DFT results

Crystal & Symmetry & Theory & Alloy formation enthalpy from the Cc parent compounds Cd2ZnTe3 and Hg2ZnTe3 [meV atom⁻¹] \\
\hline
Cd1 Hg3 Te6 Zn2 & P1, No. 1 & PBEsol & 1.317 \\